We ran r2SCAN meta-GGA on an O atom (bonded to 3 Ga; 3.20 Å from the defect) at interstitial H (charge +1; as a hydroxyl; nearest metals Zn at 2.3 Å, Zn at 2.5 Å, In at 2.7 Å, Ga at 2.9 Å and Ga at 3.0 Å) in amorphous In-Ga-Zn-O (In:Ga:Zn = 2:2:1) (remark: such values missed their lab check; a learned potential made the glass; includes a lasting rearrangement of the glass) and found that its quadrupole coupling C_Q of ¹⁷O is 5.06 MHz and its field-gradient asymmetry η is 0.51.